Computed values

At the r2SCAN + T-matrix level, an Al$_\text{i}$ center in β-silicon nitride (charge +3) (remark: not checked against measurements; the defect's scattering is probably a little low; a charged defect's resonance can depend on the cell's size; this method makes the pure crystal's conductivity far too high) shows a lowest resonant phonon-scattering frequency (sharp or broad, from the scattering phase shifts) of 4.0 THz.
According to HSE06 (partly with r2SCAN force constants) + T-matrix, interstitial H in MgO in Fm-3m (charge +1) (remark: not checked against measurements; the defect's scattering is probably a little low; a charged defect's resonance can depend on the cell's size) has a lowest resonant phonon-scattering frequency (sharp or broad, from the scattering phase shifts) of 7.8 THz.
At the PBEsol (partly with r2SCAN force constants) + T-matrix level, a Ce$_\text{Ga}$ center in β-gallium oxide in C2/m (octahedral Ga site, charge +1) (remark: not checked against measurements; the defect's scattering is probably a little low; a charged defect's resonance can depend on the cell's size) shows a lowest resonant phonon-scattering frequency (sharp or broad, from the scattering phase shifts) of 1.7 THz.
According to HSE06 (partly with r2SCAN force constants) + T-matrix, interstitial Pt in 3C-SiC in F-43m (charge +2) (remark: not checked against measurements; the defect's scattering is probably a little low; a charged defect's resonance can depend on the cell's size; from a small supercell, whose images affect the defect strongly) has a lowest resonant phonon-scattering frequency (sharp or broad, from the scattering phase shifts) of 2.7 THz.
At the PBEsol (partly with r2SCAN force constants) + T-matrix level, Rh on C's site in C in Fd-3m (charge +1) (remark: not checked against measurements; from a small supercell, whose images affect the defect strongly) shows a lowest resonant phonon-scattering frequency (sharp or broad, from the scattering phase shifts) of 6.0 THz.
At the HSE06 (partly with r2SCAN force constants) + T-matrix level, In-site vanadium in indium gallium zinc oxide in R3m (ordered model, charge +2) (remark: not checked against measurements; the defect's scattering is probably a little low; a charged defect's resonance can depend on the cell's size; the change in the bonds probably reaches beyond the atoms calculated; the real, disordered material conducts heat much less well) shows a lowest resonant phonon-scattering frequency (sharp or broad, from the scattering phase shifts) of 2.5 THz.
At the HSE06 (partly with r2SCAN force constants) + T-matrix level, interstitial P in wurtzite GaN in P63mc (neutral, 1 unpaired electron) (remark: not checked against measurements; leaves out scattering by the defect's spin or reorientation; from a small supercell, whose images affect the defect strongly) shows a lowest resonant phonon-scattering frequency (sharp or broad, from the scattering phase shifts) of 3.5 THz.